Calculated properties

According to r2SCAN+D4, (PH4)(HF2) in P-421m has a heat of formation of -0.86 eV per atom.
According to r2SCAN+rVV10, Cs3Mo2Cl9 in R3m has a calculated band-gap energy of 2.35 eV.
According to PBEsol against the same mixture, Rb2SrHfO4 in P2/c (compare: mixture) has a ΔE vs. competing-phase mixture (PBEsol) of 13 meV atom⁻¹.
At the DFT (r2SCAN) level, BaZn(CO3)2 in P63/m shows a crystallographic density D_x of 4.30 g cm⁻³ and an energy of cohesion of 5.57 eV per atom.
At the DFT (r2SCAN) level, BaCa(CO3)2 in R3m shows a heat of formation of -2.38 eV per atom.
According to r2SCAN+U, V2F9 in R-3 has an atomic volume of 17.3 Å³ per atom.
According to r2SCAN+U+rVV10, MnBrCl in P21212 has a maximal altermagnetic spin-splitting energy of 0.35 eV, an average AM spin splitting of 0.065 eV and an altermagnetic (AM) stabilisation energy ΔE = min(E_non-AM) − min(E_AM) of 7.2 meV per magnetic atom.
According to hybrid DFT (HSE06), Sm2BeB2O7 in P212121 (remark: 4f levels left out) has a calculated band-gap energy of 6.85 eV.